formula  symmetry  case  theory  remark  result  observed
wurtzite ZnO:La with 4.17% cation-site substitution and 2.08% of cation sites vacant for charge compensation  -  unstressed single-domain crystal, disorder represented by a single Zn₄₅La₂O₄₈ quasirandom cell  PBEsol  not checked against measurements  piezoelectric constant e33 1.33 C/m²; piezoelectric constant e31 -0.53 C/m²; piezoelectric constant e15 -0.43 C/m²; piezoelectric constant e31,f of a clamped film -1.18 C/m²  -
the gas-phase reaction SiH(NMe2)3 → SiH(NMe2)2 + NMe2  -  -  ωB97M-V//PBE0-D3(BJ)  not checked against measurements  bond dissociation enthalpy at 298 K 410.5 kJ/mol; Gibbs energy of reaction at 298 K and 1 bar 349 kJ/mol; Gibbs energy of reaction at 500 K and 1 bar 306 kJ/mol; Gibbs energy of reaction at 700 K and 1 bar 264 kJ/mol  -
CF₃OCF₂⁺ formation from gaseous CF₃OCF₃⁺ by neutral loss of F  -  parent molecule: bis(trifluoromethyl) ether  ωB97M-V//ωB97X-D3(BJ)  not checked against measurements  dissociation energy at 0 K 0.52 eV  -
clean NiSi(010) slab (Miller indices referred to the Pnma cell with b shortest)  -  N atom (bonded to H and 2 C, and to Si of the surface) of intact adsorbed HNMe2, adsorbed at a surface density of 0.89 × 10¹⁴ per cm²  PBEsol ΔSCF on r2SCAN+rVV10 geometries  not checked against measurements; the thin slab distorts; the surface is metastable, as it has a lower form  core-level N 1s binding-energy shift (relative to N bonded to H and 2 C in gaseous HNMe2, after adding the adsorbate-free surface's work function) 0.82 eV  -
the gas-phase dissociative ionization e⁻ + GaMe3(PMe3) → GaMe3⁺ + PMe3 + 2 e⁻  -  -  PBE0-D3(BJ)//ωB97X-D3(BJ)  not checked against measurements  thermochemical threshold energy at 0 K 9.27 eV  -
Ga–P bond cleavage in Ga(OH)₂(H₂O)-PH₂ (a cluster model of GaP) by H₃PO₄ in aqueous solution  -  extra explicit waters: 3, etchant: 1 M, path: new group binds to the metal first  ωB97M-V/SMD//B3LYP-D4  this method missed its lab check; the change with temperature is unreliable; the metal has fewer neighbors than in many solids, so may react far more easily than its film; the metal may hold too few waters; ωB97M-V's barriers on metals are below measured ones  Gibbs energy barrier at 80 °C (largest rise from the reactants or any minimum reached first) 75.8 kJ/mol; log10 of the Eyring rate per bond in s⁻¹ (80 °C, 1 mol/L of etchant) 1.7; Gibbs energy barrier at 160 °C (largest rise from the reactants or any minimum reached first) 77.1 kJ/mol; log10 of the Eyring rate per bond in s⁻¹ (160 °C, 1 mol/L of etchant) 3.7  -
dipolar dissociation (DD) channel e⁻ + PH(NH₂) → H⁻ + [P(NH₂)]⁺ + e⁻ (gas phase)  -  -  PBE0-D3(BJ)//ωB97X-D3(BJ)  not checked against measurements; a structure keeps a stray imaginary mode  thermochemical threshold energy at 0 K 10.15 eV  -
non-crystalline HfO₂ with 6.7 surface OH groups per square nanometer  -  dimethylbis(methylcyclopentadienyl)hafnium adsorbed on a full inhibitor layer of (dimethylamino)trimethylsilane (bound by SiMe3(NMe2) + H* → SiC3H9* + C2H7N; 2.5 per nm²), less one molecule per cell,, 1.19 nm² of surface per supercell  transition-state theory on optB88-vdW//r2SCAN+rVV10  not checked against measurements; one patch of a glass that a learned potential made; with estimated vibrations  Arrhenius activation energy of molecular desorption (250 °C) 1.21 eV; log10 of the rate constant of molecular desorption in s⁻¹ (150 °C) 3.9; log10 of the rate constant of molecular desorption in s⁻¹ (250 °C) 6.7; log10 of the rate constant of molecular desorption in s⁻¹ (350 °C) 8.6  -
Os  P6₃/mmc  free-standing (0001) nanofilm (thickness 0.65 nm), 3 ML, T = 300 K, I ∥ [11̄00]  PBEsol on rescaled r2SCAN geometries  not checked against measurements  ballistic conductance per width (Fermi level shifted by -0.2 eV) 10.2 G₀/nm; ballistic conductance per width (Fermi level shifted by -0.1 eV) 11.8 G₀/nm; ballistic conductance per width (Fermi level shifted by +0.1 eV) 12.4 G₀/nm; ballistic conductance per width (Fermi level shifted by +0.2 eV) 12.6 G₀/nm  -
reaction Si₃H₈* + Cl* → SiH₃SiH₂SiH₂* + HCl* on Si-terminated Mo₃Si(110)  -  -  RPBE//rev-vdW-DF2  -  activation barrier from the separately adsorbed reactants 1.21 eV  -
Hf₀.₅Zr₀.₅O₂ + 6.25 at.% Al (cation basis), orthorhombic Pbca, antipolar, with 1.56% of O sites empty to balance the dopant charge  -  in-plane lattice fixed to the polar phase's (001) plane at 0% biaxial strain, most stable orientation of this phase, one Hf₁₅Zr₁₅Al₂O₆₃ special quasirandom structure  r2SCAN+rVV10  -  effective coordination number of Al 4.9; mean bond length of Al 1.906 Å; effective coordination number of Hf 6.8; mean bond length of Hf 2.130 Å; effective coordination number of Zr 6.6; mean bond length of Zr 2.140 Å  -
Si(NH₂)-NH + HF₂⁻ reaction (aq, Si–N cleavage, corner site of the Si₄(NH)₆ cage model of silicon nitride, other corners bearing H)  -  explicit solvation by 3 further H2O, 1 mol dm⁻³ etchant, by an associative mechanism  r2SCAN-D4/SMD//B3LYP-D4  this method missed its lab check; ωB97M-V's Si-N barriers are far below those from measured etch rates  Gibbs energy barrier at 25 °C (largest rise from the reactants or any minimum reached first) 32.8 kJ/mol; log10 of the Eyring rate per bond in s⁻¹ (25 °C, 1 mol/L of etchant) 7.1  -
Ru  P6₃/mmc  (21̄1̄0) surface, non-reconstructed, misoriented from (101̄0), terraces capped by a narrowly spaced plane pair, second most energetically favorable edge termination at the PBEsol level, its lowest-coordination site being Ru with 5 nearest neighbors  RPBE on rescaled PBEsol geometries  not checked against measurements  work function 3.98 eV  Ru (hexagonal close packed, P63/mmc): work function = 4.71 eV
amorphous In-Ga-Zn oxide (In:Ga:Zn = 3:1:2)  -  O atom (bonded to 4 In; 3.99 Å from the defect) at an O vacancy (charge 0; the missing O was bonded to 2 In and 1 Ga; nearest metals In at 1.5 Å, In at 1.6 Å, Ga at 2.9 Å, Ga at 3.1 Å and In at 3.4 Å)  r2SCAN  such values missed their lab check; a learned potential made the glass; it may ionize in a larger cell; includes a lasting rearrangement of the glass; the sign means little, as η is near 1  quadrupole coupling C_Q of ¹⁷O -1.70 MHz; field-gradient asymmetry η 0.97  -
CH₃-functionalized a-SiO₂ with 4.1 Si-CH₃ sites per nm²  -  Hf atom (bonded to 4 Br, and to 2 O of the surface) of intact adsorbed HfBr4, adsorbed at a surface density of 0.69 × 10¹⁴ per cm²  PBEsol ΔSCF on r2SCAN+rVV10 geometries  its lab check passed, but had no case like this; one small patch, and a learned potential made the glass; its calibration, in a metal, may not carry over; less sure for a transition metal in a compound  core-level Hf 4f7/2 binding energy (from the vacuum level of the adsorbate-free surface, calibrated to one measured line) 21.62 eV  -
cleavage of hydrogen from surface-bound CH₃NCH₂, with CH₃NCH and H both staying adsorbed, on θ-CuAl₂(001) terminated by aluminum  -  -  harmonic transition-state theory on RPBE//rev-vdW-DF2  -  log10 of the forward rate constant in s⁻¹ (200 °C) 2.5; log10 of the forward rate constant in s⁻¹ (300 °C) 4.5; log10 of the forward rate constant in s⁻¹ (400 °C) 5.8; log10 of the backward rate constant in s⁻¹ (300 °C, per site at unit coverages) 8.2; log10 of the reaction probability per collision from the gas (300 °C) -0.5  -
zinc-blende GaAs  F-43m  Ti on Ga's site, charge +1, no free-carrier scattering, 1e20 defects/cm³  r2SCAN + T-matrix and Boltzmann transport  this method missed its lab check on dopants that give free carriers; the defect's scattering is probably a little low  mean phonon-defect scattering rate (0.5 THz) 0.051 ns⁻¹; mean phonon-defect scattering rate (1 THz) 1.1 ns⁻¹; mean phonon-defect scattering rate (1.5 THz) 8.0 ns⁻¹; mean phonon-defect scattering rate (2 THz) 35 ns⁻¹; mean phonon-defect scattering rate (3 THz) 38 ns⁻¹; mean phonon-defect scattering rate (4 THz) 4.7 ns⁻¹  -
interstitial H in amorphous In-Ga-Zn oxide (In:Ga:Zn = 1:3:2)  -  mean over sites  HSE06 (relaxed in HSE06)  a learned potential made the glass; not checked against measurements; some of its traps are shallow in r2SCAN, and may ionise in a larger cell  energy as a hydroxyl beside two trapped electrons less that as a hydride (charge -1) -0.37 eV  -
the aqueous equilibrium [Co(H2O)6]²⁺ + C6H4N3⁻ ⇌ [Co(C6H4N3)(H2O)5]⁺ + H2O  -  ligand, in any protonation state: benzotriazole  r2SCAN-D4/SMD//B3LYP-D4 with 12 explicit outer waters  the same calculation in ωB97M-V/SMD missed its lab check; the method's mean absolute error on like measurements is 1.9 log units  log10 of the binding constant at 25 °C 4.5  -
dimer-reconstructed Si(100)-(2×1) surface with each dimer atom capped by one F  -  etch step (*Ge)(*Si)SiF2 + F(g) → (*Si)SiF3 + *Ge• (F• breaking the Si-Ge back bond, from the Si side; once the site has reacted with 1 F2; Ge in place of one of the site's Si neighbours), periodic surface cell, 1.18 nm² in area  HSE06-D3(BJ)//r2SCAN+rVV10 with a ωB97M-V cluster correction  not checked against measurements; the path was followed in a higher electronic state  reaction energy (from the separated reactants to the product) -4.15 eV  -
distorted cubic TaN(100) without adsorbates  -  surface Ta atom (bonded to 5 N, and to As of the adsorbate; 0.6 Å below the adsorbate-free surface's top heavy atom; one of 2 alike) beside reacted AsH3 (split into AsH2 (on Ta) and H (on Ta)), adsorbed at a surface density of 0.65 × 10¹⁴ per cm²  r2SCAN on r2SCAN+rVV10 geometries  the thin slab distorts; the surface is metastable, as it has a lower form; other products may be lower  Bader charge of Ta (ground state) 1.77 e; Bader charge of Ta (with the core hole, counting its charge) 1.26 e  -
clean Cu(111) surface  -  C atom (bonded to 3 H and Si; one of 3 alike) of intact adsorbed SiMe3Cl, adsorbed at a surface density of 1.14 × 10¹⁴ per cm²  RPBE ΔSCF on r2SCAN+rVV10 geometries  not checked against measurements; the hole is probably overscreened in this small cell  core-level C 1s binding-energy shift (relative to C bonded to 3 H and Si in gaseous SiMe3Cl, after adding the adsorbate-free surface's work function) -1.05 eV  -
a-InGaZnO₄ at a low density of 4.75 g/cm³  -  O atom (bonded to 1 Ga and 2 Zn at 1.82 to 1.96 Å), defect-free, melt-quenched sample 5  r2SCAN  such values missed their lab check; a learned potential made the glass  quadrupole coupling C_Q of ¹⁷O -4.95 MHz; field-gradient asymmetry η 0.81  -
Al₃Ti  I4/mmm  (211) surface, outer planes as cut: Ti/Al/Al/Al at depths of 0.0/0.4/0.8/1.3 Å, axes: 3.8 × 3.8 × 8.6 Å  r2SCAN+rVV10//rev-vdW-DF2  not checked against measurements  work function 3.72 eV  -